Simulation summary

compound  system  theory  remark  O 1s XPS binding energy shift (initial-state approximation) referenced to the mean of all O sites in the defect-free film [eV]  initial-state ΔBE(O 1s) vs. the same atom without the defect [eV]
reduced-density amorphous InGaZnO<sub>4</sub> (ρ = 4.75 g cm⁻³)  O atom (bonded to 2 Ga and 1 Zn; 3.63 Å from the defect) at interstitial H (charge -1; as a hydroxyl; nearest metals Zn at 2.6 Å, In at 2.7 Å, Ga at 2.7 Å, Zn at 2.8 Å and Ga at 2.9 Å)  r2SCAN  not checked against measurements; a learned potential made the glass; metals trap two of the electrons, and in HSE06 such forms are almost never as stable as charge +1; includes a lasting rearrangement of the glass; without the cell's charged background, about 0.2 eV higher per unit of positive charge; with the core hole its sign may differ  0.25  -0.01
non-crystalline In–Ga–Zn oxide with [In]:[Ga]:[Zn] = 10:1:1  O atom (bonded to 3 In and 1 Zn; to 2 In and 1 Zn without the defect; 2.46 Å from the defect) at interstitial H (charge -1; as H on metal; nearest metals In at 1.9 Å, In at 2.0 Å, Ga at 2.8 Å, Ga at 3.0 Å and In at 3.1 Å)  r2SCAN  not checked against measurements; a learned potential made the glass; usually not the lowest form at this charge; without the cell's charged background, about 0.2 eV higher per unit of positive charge; with the core hole its sign may differ  -0.55  -0.26